DFT results

compound, space group, system, method, result
Zr2ON2, No. 73, -, "Meep, on r²SCAN with the gap of HSE06", wire-grid polarizer extinction ratio at 193 nm 34.1 dB; 193 nm transmittance as a wire-grid polarizer 24 %
Al2GaPt2Ge, No. 62, -, DFT-r2SCAN, "width of the energy window where the principal components of Re ε differ in sign 0.00 eV; chroma C* 32; CIELAB L* 83; redness (a*) 5; b* component in CIE L*a*b* color space 32; minimum principal-axis plasma energy ħω_p,min 5.62 eV"
LaNb3O6, P6322, -, DFT-HSE06, calculated electronic band gap 2.14 eV
Ga3ZnKP4, No. 156, temperature: 300, "Boltzmann equation in PET-MAD, on a structure that the potential relaxed and DFT didn't", "average lattice thermal conductivity at 300 K from the Boltzmann transport equation with a machine-learned potential 11.08 W/(m K); largest eigenvalue of the κl tensor at 300 K (MLIP + BTE) 15.35 W/(m K); lattice contribution to the thermal conductivity at 300 K, minimized over direction (Boltzmann equation, ML interatomic potential) 2.55 W/(m K); max/min LTC anisotropy at 300 K (MLIP-BTE) 6.03; mean phonon thermal conductivity κph at 300 K for isotopically pure material (Boltzmann transport, machine-learned force field) 11.53 W/(m K); average phonon linewidth as a percentage of frequency at 300 K from a BTE calculation with a machine learning potential (MLP) 0.88 %"